Simulation summary

compound  symmetry  case  method  avg. screening shift (O 1s) [eV]
cochromite (cobalt(II) chromite)  -  -  r2SCAN meta-GGA  1.17
NbV₃O₁₀  #115  -  r2SCAN meta-GGA  0.93
Magnéli phase V₆O₁₁  -  -  r2SCAN meta-GGA  0.27
Cu₆Mn₉O₂₀  #2  element: O  r2SCAN meta-GGA  0.21
tetragonal barium tungsten oxide  -  element: O  r2SCAN meta-GGA  1.67